First-principles data

CRu₄ in Cmmm by r2SCAN meta-GGA → average volume per atom 12.2 Å3/atom